Calculated properties

Compound & Space group & Theory & Result \\
\hline
intermetallic Y2MgRu & P4/mmm, No. 123 & r2SCAN & reflectance at 450 nm 52 %; reflectance at 550 nm 57 %; reflectance at 633 nm 53 %; reflectance at 650 nm 52 % \\
C14H16O3 & P21/m, No. 11 & HSE06 & calculated smallest direct gap 2.87 eV; calculated band-gap energy (incl. SOC) 2.83 eV \\
Hf2Zr4C3Sb3 & C2/c, No. 15 & r2SCAN & Hf 5d contribution to N(EF) in states per eV per Hf atom 0.49; Zr 4d contribution to N(EF) in states per eV per Zr atom 0.57; C 2p contribution to N(EF) in states per eV per C atom 0.094; Sb 5s contribution to N(EF) in states per eV per Sb atom 0.023; Sb 5p contribution to N(EF) in states per eV per Sb atom 0.56 \\
FrK2Yb(PO4)2 & P-3m1, No. 164 & r2SCAN & minimum phosphorus–oxygen bond distance d_min 1.51 Å; minimum ytterbium–oxygen bond distance d_min 2.21 Å; minimum potassium–oxygen bond distance d_min 2.72 Å; minimum francium–oxygen bond distance d_min 3.28 Å \\